Crystal; Symmetry; Case; Method; Remark; Result; measured
bcc gold; -; -; WC; doubtful; density of electronic states g(E) within roughly 0.2 eV on either side of the Fermi level 0.290 states/eV per atom; -
orthorhombic RuPd2Co3Si3; Amm2; under +1.5% shear between [001] and [100]; PBEsol; -; "density of electronic states g(E) within roughly 0.2 eV on either side of the Fermi level 0.880 states/eV per atom; near-E_F spin polarization -29.98 %; highest spin moment of any atom 0.784 μB; energy difference ΔE with respect to the unstrained lattice 0.850 meV atom⁻¹; shear stress 1.483 GPa"; -
cubic AuMn; Pm-3m; -; r2SCAN; not the ground state; "density of electronic states g(E) within roughly 0.2 eV on either side of the Fermi level 0.421 states/eV per atom; Fermi-surface average of v_F 9.182 10⁵ m/s; near-E_F spin polarization -34.64 %; highest spin moment of any atom 4.159 μB"; AuMn (distorted CsCl type, P4/mmm): ordered moment 3.5 μB (for Mn)
orthorhombic TaNbN2; Imm2; cell parameters taken from TaWN2; PBEsol; -; density of electronic states g(E) within roughly 0.2 eV on either side of the Fermi level 0.080 states/eV per atom; -
rhombohedral CuInTe2 (copper indium telluride); R-3m; -; LDA (VWN); -; "density of electronic states g(E) within roughly 0.2 eV on either side of the Fermi level 0.600 states/eV per atom; Fermi-surface average of v_F 6.677 10⁵ m/s"; -
monoclinic Au2Ga2SbBi3; Pm; -; PBEsol; doubtful; density of electronic states g(E) within roughly 0.2 eV on either side of the Fermi level 0.390 states/eV per atom; -
rhombohedral Ni2Cu3; R-3m; -; PBE; -; "density of electronic states g(E) within roughly 0.2 eV on either side of the Fermi level 0.917 states/eV per atom; near-E_F spin polarization -53.14 %; highest spin moment of any atom 0.398 μB"; -
PbVCSn; Pmm2; -; PBE; -; "density of electronic states g(E) within roughly 0.2 eV on either side of the Fermi level 0.637 states/eV per atom; Fermi-surface average of v_F 2.910 10⁵ m/s"; -
FeCoO4; -; sheet; PBE; -; "density of electronic states g(E) within roughly 0.2 eV on either side of the Fermi level 0.581 states/eV per atom; near-E_F spin polarization -92.81 %; highest spin moment of any atom 2.064 μB"; -
trigonal Al2Cu; P-3m1; -; PW91; -; "density of electronic states g(E) within roughly 0.2 eV on either side of the Fermi level 0.265 states/eV per atom; Fermi-surface average of v_F 9.707 10⁵ m/s"; -
tetragonal KNaPbN2; P-4m2; -; PBE; doubtful; density of electronic states g(E) within roughly 0.2 eV on either side of the Fermi level 0.143 states/eV per atom; -
4H-silver; P6_3/mmc; under +3% shear between [0001] and [11-20]; r2SCAN; doubtful: the differences between the cells may be largely numerical noise or rounding; density of electronic states g(E) within roughly 0.2 eV on either side of the Fermi level 0.264 states/eV per atom; -